First-principles data

Calculations on AsIn2N in P4/mmm (pressure: 8 GPa) with AM05 yield a lowest Γ-point phonon frequency excluding acoustic modes (imaginary reported as negative) of -119.8 cm-1.
With SG4, we obtain for Au2In2SbSn in R3m a calculated bandgap of 0.00 eV.
Calculations on Lu3Zn2Ga in P4/mmm with HSE06 yield a volume per atom of 21.5 Å3/atom.
Calculations on N2NiSi4Sr2Zn3 in C222 with PET-OMat-S (machine-learned potential) yield a transverse acoustic velocity vT in polycrystalline form of 2.916 km s⁻¹ and a Debye temperature (elastic) of 379.4 K.
Calculations on C3GeNbW in P3m1 with PBEsol yield an elastic stiffness constant C33 of 408.1 GPa, an elastic stiffness constant C44 of 43.12 GPa, a VRH Poisson's ratio of 0.340, a vL (polycrystal) of 6.124 km s⁻¹, a transverse acoustic velocity vT in polycrystalline form of 3.015 km s⁻¹ and a Debye temperature (elastic) of 430.5 K.
With r2SCAN, we obtain for SiZr2 in I4/mcm a ρ0λ along c of 11.99 10⁻¹⁶ Ω m².
Calculations on AsCuGeSe in R3m with PBEsol yield a volume per atom of 21.4 Å3/atom.
With PBEsol, we obtain for Au2CuInPd in P3m1 a lowest Γ-point phonon frequency excluding acoustic modes (imaginary reported as negative) of 20.62 cm-1.
Calculations on Pb3SeTe2 in Immm (with the lattice vectors of Ba3SeTe2) with PET-MAD-S 1.6 (machine-learned potential) (remark: without LO-TO splitting) yield a highest phonon wavenumber at q = 0 (without LO–TO splitting) of 74 cm-1.
With r2SCAN, we obtain for MgScPdZn in Imm2 a theoretical density of 5.822 g/cc, a mean NN distance of 2.816 Å, a Sc–neighbour distance averaged over the 8 closest atoms of 2.816 Å and a Mg–neighbour distance averaged over the 8 closest atoms of 2.816 Å.
With WC, we obtain for AsB3PSb in Imm2 (pressure: 9 GPa) a calculated bandgap of 0.41 eV.
Calculations on In2Mg2O5 in R3m with PBEsol (remark: without LO-TO splitting) yield a highest phonon wavenumber at q = 0 (without LO–TO splitting) of 667 cm-1.